GeSn4Te5 [I4] was studied in LDA (remark: doubtful: it includes the strain energy of another functional's geometry), where its formation energy equals -0.2 eV per atom.

AlGaO3 [P21/m] was studied in LDA, where its formation energy equals -2.7 eV per atom.

AlBa2Zn [R3m] was studied in PET-OMAD-S (machine-learned potential), where its formation energy equals -0.2 eV per atom.

Co4HfSi4Zr [Cmmm] was studied in LDA, where its formation energy equals -0.9 eV per atom.

NiPd2Sn4 [R-3m] was studied in r2SCAN, where its formation energy equals -0.3 eV per atom.

Within MACE-MPA-0 (machine-learned potential), BCoLuN [P4/nmm] is found to have a formation energy of -1.2 eV per atom.

CaSrZn [P4/nmm] was studied in PBEsol, where its formation energy equals -0.1 eV per atom.

Within HSE06, SrYGa2 [Amm2] (remark: doubtful: it includes the strain energy of another functional's geometry) is found to have a formation energy of -0.5 eV per atom.

C4Nb3Zr [I4/mmm] was studied in AM05, where its formation energy equals -0.7 eV per atom.

Within HSE06, Pb4S3Se [C2/m] is found to have a formation energy of -0.6 eV per atom.

Within PBEsol, AlAsGaSb [Pmc21] is found to have a formation energy of -0.2 eV per atom.

Within HSE06, Al2MoTi3 [P-3m1] is found to have a formation energy of -0.4 eV per atom.

Within r2SCAN, Li4RaSb2 [R-3m] is found to have a formation energy of -0.9 eV per atom.

CsHg2Li2RbS4 [Cmm2] was studied in r2SCAN+D3(BJ)-ATM (remark: doubtful: it includes the strain energy of another functional's geometry), where its formation energy equals -1.1 eV per atom.

Within HSE06, Cu2GeHgS2Te2 [Fmm2] is found to have a formation energy of -0.3 eV per atom.

Sr2MgSb2 [Cmc21] was studied in PET-OMat-S (machine-learned potential), where its formation energy equals -0.9 eV per atom.